Si substituting for As (site 2 of 2) in In4As3Sb (I-42m) (1 in 12) was studied in HSE06, where its computed widest band gap in the vicinity of the Fermi level equals 0.261 eV and its computed HOMO-LUMO energy gap ΔEHL equals 0.000 eV.

In2GaAl3P6 (Pm) was studied in DD-r²SCANH, where its computed widest band gap in the vicinity of the Fermi level equals 2.395 eV and its computed HOMO-LUMO energy gap ΔEHL equals 2.395 eV.